Simulation summary

| Crystal | System | Theory | Remark | ETS(covered) − ETS(clean), both relative to the gas phase [eV] |
|---|---|---|---|---|
| reaction H2* → 2 H* on Ru(10-15) precovered with 1.8 chd per nm² | 1.69 nm² cell, chd: 1,3-cyclohexadiene | RPBE//rev-vdW-DF2 | the clean surface's cell may differ in width | -0.05 |
| elementary step Rh(hfac)(CO)2* → Rh(hfac)(CO)* + CO* on Si-precovered Rh(211) (4.5 Si/nm²) | 1.78 nm² cell, hfac: hexafluoroacetylacetonate | r2SCAN+rVV10//rev-vdW-DF2 | the same calculation in rev-vdW-DF2 missed its lab check on clean surfaces' barriers; DFT didn't follow the whole path; the slab's lower magnetic state isn't used; it binds differently on the clean surface | 0.59 |
| Si2H6* → 2 SiH3* reaction on the mixed nickel/silicon-terminated NiSi(111) carrying 2.6 PF3 nm⁻² | in-plane cell area 1.16 nm² | rev-vdW-DF2 | this method missed its lab check on clean surfaces' barriers; the surface itself rearranges; the layer rearranges into a higher form than its reference, and a lower one may exist; it binds differently on the clean surface | 0.18 |
| dissociation of adsorbed IrH(CO)4 into adsorbed Ir(CO)4 and H on O-precovered Ir(111) (7.8 O atoms per nm²) | in-plane cell area 1.03 nm² | rev-vdW-DF2 | this method missed its lab check on clean surfaces' barriers; the layer rearranges into a higher form than its reference, and a lower one may exist; the clean surface's value is doubtful | 2.13 |
| reaction MoCp2Cl2* → Mo(cyclo[CCHCHCHCH])CpCl2* + H* on Mo(110) precovered with 9.1 NH per nm² | in-plane cell area 1.75 nm² | r2SCAN+rVV10//rev-vdW-DF2 | the same calculation in rev-vdW-DF2 missed its lab check on clean surfaces' barriers; the layer has a lower arrangement that the search missed; the layer rearranges into a higher form than its reference, and a lower one may exist; the barrier may be too low, as DFT didn't follow the whole path; it binds differently on the clean surface | 1.24 |
| cleavage of AlH(CH3)2* into Al(CH3)2* and H* on the (110) face of Al/Ni-terminated NiAl predosed with 3.0 Me-amd per square nanometre | 1.64 nm² cell, Me-amd: N,N'-dimethylacetamidinate | r2SCAN+rVV10//rev-vdW-DF2 | the same calculation in rev-vdW-DF2 missed its lab check on clean surfaces' barriers; the clean surface's cell may differ in width | 0.60 |